{"compound": "tetragonal Ca₂Zn₅Si₃", "space_group": "P4mm", "method": "DFT-r2SCAN", "bulk resistivity times mean free path along the axis where the product is largest [×10⁻¹⁶ Ω m²]": 63.1}
{"compound": "tetragonal NiPt₂Au", "space_group": "P4mm", "method": "DFT-r2SCAN", "bulk resistivity times mean free path along the axis where the product is largest [×10⁻¹⁶ Ω m²]": 10.9, "spin polarization of the current [%]": 34}
{"compound": "orthorhombic MnCoSi", "space_group": "Pnma", "method": "DFT-r2SCAN", "bulk resistivity times mean free path along the axis where the product is largest [×10⁻¹⁶ Ω m²]": 35.0, "spin polarization of the current [%]": 88}
{"compound": "tetragonal Mg₂PdPt", "space_group": "I4/mmm", "method": "DFT-r2SCAN", "bulk resistivity times mean free path along the axis where the product is largest [×10⁻¹⁶ Ω m²]": 14.5}
{"compound": "tetragonal Ba₂Pt₅P", "space_group": "I4mm", "method": "DFT-r2SCAN", "bulk resistivity times mean free path along the axis where the product is largest [×10⁻¹⁶ Ω m²]": 244}
{"compound": "orthorhombic Sc₂MgRh₂", "space_group": "Immm", "method": "DFT-r2SCAN", "bulk resistivity times mean free path along the axis where the product is largest [×10⁻¹⁶ Ω m²]": 17.3}
{"compound": "Y2Pd5Ga", "space_group": "I4mm", "method": "DFT-r2SCAN", "bulk resistivity times mean free path along the axis where the product is largest [×10⁻¹⁶ Ω m²]": 30.6}
{"compound": "Y2Pt3InSi4", "space_group": "P-4m2", "method": "DFT-r2SCAN", "bulk resistivity times mean free path along the axis where the product is largest [×10⁻¹⁶ Ω m²]": 46.6}